DFT results

| Crystal | Case | Functional | Remark | Vineyard attempt frequency (across [11-1]) [THz] | Magnitude of the saddle's imaginary frequency (across [11-1]) [THz] |
|---|---|---|---|---|---|
| the Si adatom on Si-terminated C11b MoSi2(112) | top atoms shifted to the lowest form found in the cut's own cell | DFT-r2SCAN | not checked against measurements; may depend on the cell's size; this form of the face wouldn't be stable in equilibrium | 11 | 1.0 |